First-principles data

Q: What does r²SCAN, for one domain at 0 K give for NaH (sodium hydride) (F-43m)?
A: The magnitude of the longitudinal piezoelectric coefficient d_33 along c is 0.0 pC/N.